- hexagonal TaN(112̄0) [P6̄m2, no. 187], stepped WC-type slab (16.1 Å thick, 2.88 × 10.17 Å lateral cell), one of its two surfaces, Ta at 1.76 Å depth below the top atom: DFT-r2SCAN (remark: r2SCAN probably overstates the clean faces' magnetism) partial charge from Bader analysis 2.06 e, minimum Ta-N distance 2.125 Å, atomic magnetic moment 0.00 μB